{"compound": "missing O atom with 2 H atoms added, near the boundary of amorphous HfO2 on amorphous Al2O3", "system": "within non-crystalline Al2O3, 0.1 Å from interface no. 1", "method": "HSE06", "remark": "one site in one model; includes a wider rearrangement of the stack; not checked against measurements", "binding energy (positive if bound) relative to 2 separate atoms of interstitial H 4.6 Å into the amorphous Al2O3 (Fermi level at the CBM of amorphous HfO2) [eV]": -0.30}